DFT results

At the scalar-relativistic ωB97M-V level, the niobium–ruthenium neutral-atom pair in isolation (b = 0 trajectory on the lowest electronic state found, as a function of relative translational energy) (remark: not checked against measurements) shows a minimum approach distance at an energy of 1000 eV of 0.675 Å and a minimum approach distance at an energy of 3000 eV of 0.4781 Å.
At the r²SCAN ΔSCF on r²SCAN+rVV10 geometries level, a C atom (in C4H10Al; bonded to 3 H and C; one of 2 alike) of reacted AlEt3 (split into C4H10AlCl (with Cl from the slab, with no bond to the surface) and C2H5 (on Si)) on chlorine-passivated Si(100)-2×1 surface with a single Cl on every dimer atom (surface coverage 0.85 nm⁻²) (remark: its lab check passed, but had no case like this; other products may be lower) shows a C 1s core-electron binding energy (CEBE) from the adsorbate-free substrate's vacuum level on a scale anchored to one measured line of 289.43 eV.
At the DD-r²SCAN level, Cu on In's site in bixbyite In2O3 in Ia-3 (on the In site with 6 O neighbours at a mean 2.18 Å, net spin 2 μB at charge 0 and 1 μB at charge -1, in a metastable form at charge -1) (remark: the host also self-traps holes; such values missed their lab check) shows an Eem for hole capture at q = -1 (vertical, if radiative) of 1.24 eV and a vertical valence-band-to-defect transition energy, initial charge 0 of 3.23 eV.
At the r²SCAN molecular dynamics level, one impact of a neutral 6.8 eV Xe atom on clean (111) surface of platinum (approach at 30° from perpendicular, extrapolated incoming path passing two first-layer Pt atoms at 1.11 and 1.77 Å, target temperature 0 K, depth increasing inward from the highest host atom) (remark: one trajectory, not a mean) shows an Ek(slab) after 159.7 fs of 2.13 eV, an Ek(slab) after 201.7 fs of 2.03 eV, an Ek(slab) after 237.7 fs of 1.51 eV, an Ek(slab) after 309.7 fs of 1.75 eV, an Ek(slab) after 345.7 fs of 2.22 eV and an Ek(slab) after 387.7 fs of 2.51 eV.
At the scalar-relativistic LDA level, an isolated pair of neutral Co and Ta atoms (lowest electronic state found, relative to the separate atoms) (remark: not checked against measurements; lacks spin-orbit coupling, which matters here) shows an interaction potential at an internuclear distance of 1 Å of 120.9 eV, an interaction potential at an internuclear distance of 1.1 Å of 68.69 eV, an interaction potential at an internuclear distance of 1.2 Å of 37.48 eV, an interaction potential at an internuclear distance of 1.3 Å of 18.73 eV, an interaction potential at an internuclear distance of 1.4 Å of 7.685 eV and an interaction potential at an internuclear distance of 1.5 Å of 1.317 eV.
According to LDA on PBEsol geometries, TiC in the amorphous state (generated by melt quenching) (remark: some light atoms bonded to each other; not fully relaxed; a learned potential made the glass) has a DOS at the Fermi level of 0.44 states/(eV atom) and an energy above the Fm-3m crystal of 0.487 eV/atom.
At the ωB97M-V/SMD//B3LYP-D4 level, the aqueous cleavage of the Al-O bond of [Al(OH)3-OSi(OH)3]⁻ (a cluster model of a silicate of Al) by HF2⁻ (3 further explicit waters, etchant at 1 mol/L, a path on which the metal first binds the new group) (remark: this method missed its lab check; continuum solvation is poor at so high a charge; includes the metal's uptake of water; the metal may hold too few waters; forms with a further bridge, which can be much lower, were left out) shows a ΔG(separated reactants → product complex) at 25 °C of -1.8 kJ/mol.
At the B2GP-PLYP-D3(BJ)//ωB97X-D3(BJ) level, the gas-phase EI fragmentation CHF2CF2 + e⁻ → [CHF2CF]⁺ + F + 2e⁻ (parent molecule: 1,1,2,2-tetrafluoroethyl radical) (remark: not checked against measurements) shows a thermochemical threshold at 0 K of 14.75 eV.
At the LAK on r²SCAN geometries level, GaN (P63mc) with Cd on 1.39% of the Ga sites (6.1×10²⁰ cm⁻³) (periodic array of neutral dopants, at the undoped r2SCAN lattice, no spin-orbit coupling) (remark: not checked against measurements; its carriers are neither clearly free nor bound) shows a doping-induced conduction band edge shift (aligned at the host cores) of 0.020 eV, an unfolded weight at the conduction band edge Ec of 100 %, a cadmium character of the conduction band edge of 0.8 % and an Ec(minority spin) − Ec(majority spin) of 0.008 eV.
According to rev-vdW-DF2, the reaction Ir(C2H4)2(acac)* → Ir(CH3C(O)CC(CH3)O)(C2H4)2* + H* on Ir(111) (acac: acetylacetonate) (remark: this method puts whole depositions too far uphill) has a reaction energy at infinite separation of the adsorbed species of -0.45 eV.
According to ωB97M-V//PBE0-D3(BJ), the gas-phase reaction Sc(NMe2)3 + NH3 → Sc(NH2)(NMe2)2 + HNMe2 (remark: not checked against measurements; the saddle lies below the separated products; the reactants first form a complex; the barrier from the reactants' complex may be much higher) has a ΔH‡ (298 K), one step, relative to separated reactants of -50.5 kJ/mol, a Δ‡G (one step, 298 K, 1 bar, from separated reactants) of -9 kJ/mol, a Δ‡G (one step, 500 K, 1 bar, from separated reactants) of 20 kJ/mol and a Δ‡G (one step, 700 K, 1 bar, from separated reactants) of 48 kJ/mol.
According to RPBE//r²SCAN+rVV10, the etch step *ReF5 + *F → ReF6(g) (the Re is an adatom, and takes F from the terrace) on Re(0001) with 1.0 F/nm² on the terrace (simulation cell with a 1.05 nm² cross-section parallel to the surface) (remark: not checked against measurements; the open-shell product is less sure) has a reaction energy with the separated products as the final state of 1.46 eV and a desorption energy of the product molecule of 0.34 eV.
At the DFT (r2SCAN) level, an O atom (bonded to 3 In and 1 Ga; 3.52 Å from the defect) at interstitial H (charge -1; as a hydroxyl; nearest metals In at 2.4 Å, In at 2.5 Å, In at 2.6 Å, Ga at 2.9 Å and In at 2.9 Å) in indium gallium oxide (amorphous, 3 In per 1 Ga) (remark: such values missed their lab check; a learned potential made the glass; it may ionize in a larger cell; metals trap two of the electrons, and in HSE06 such forms are almost never as stable as charge +1; the sign means little, as η is near 1) shows a ¹⁷O quadrupole coupling C_Q (eQV_zz/h) of 1.92 MHz and an EFG asymmetry parameter η of 0.98.
At the LAK on r²SCAN geometries level, an O atom (neighbours Ga at 1.78 Å (which has 3 O), Ga at 1.91 Å (4 O), Ga at 2.11 Å (5 O); 2.77 Å from the defect) at an O vacancy holding two H (charge +1; as H2; the missing O was bonded to 1 In and 2 Ga; nearest metals Ga at 1.9 Å, Ga at 2.2 Å, In at 2.4 Å, Ga at 3.3 Å and Ga at 3.6 Å) in indium gallium oxide (amorphous, 1 In per 5 Ga) (remark: not checked against measurements; a learned potential made the glass; this form is never the stable one in HSE06) shows a Fermi contact coupling A_iso of ¹⁷O of -17.7 MHz, a principal ¹⁷O HFCC (smallest in magnitude) of -11.8 MHz, an intermediate-magnitude principal value of the ¹⁷O hyperfine tensor of -11.9 MHz and a principal value of A(¹⁷O) with the largest magnitude of -29.5 MHz.
According to r²SCAN+rVV10, NH3 adsorbed on GaAs(100)-(2×2), ending in As-S pairs (adsorbed as the whole molecule, 0.78 per square nanometre) (remark: not checked against measurements) has an E_slab+ads − E_slab − E_ads,free of -0.53 eV.
At the harmonic transition-state theory on RPBE//rev-vdW-DF2 level, the dissociation of adsorbed SiBr2Cl2 into adsorbed SiBr2Cl and Cl on Si/Ti-terminated C54 TiSi2(131) (a < b < c setting) (remark: it probably has a faster way to split) shows a common logarithm of the rate constant of the back reaction in s⁻¹ per site, at 300 °C and unit coverages of -9.4 and a log10 of the fraction of gas-phase collisions with the surface that lead to reaction at 300 °C of -6.0.